Simulation summary

- hydroxylated m-HfO2(-111) with 2.3 terminal OH, 2.3 bridging OH and 2.3 H2O per nm², O atom (in C5H7O2; bonded to C; accepting 3 H bonds from O) of reacted acetylacetone (enol) (split into C5H7O2 (on Hf) and H (on O)), adsorbate coverage of 0.76 per nm²: PBEsol ΔSCF on r2SCAN+rVV10 geometries (remark: not checked against measurements; other products may be lower) O 1s XPS chemical shift from O bound to C in gas-phase acetylacetone (Hacac) -1.02 eV
- 4H-SiC(1-100) with an overlayer of SiO2, O atom (bonded to 1 C at 1.44 Å and 1 Si at 1.62 Å with an angle of 122°; 2.6 Å from the defect's centre; 1.0 Å into the amorphous SiO2 from the interface) at a Si dangling bond (backed by three C) (charge 0; spin moment 1 μB; 0.4 Å into the 4H-SiC from the interface) in a stack: r2SCAN ΔSCF on HSE06 geometries (remark: atoms' shifts narrowly missed their lab check; one small model of the interface; the mean of any spin-split line) O 1s chemical shift relative to the same atom in the absence of the defect -0.12 eV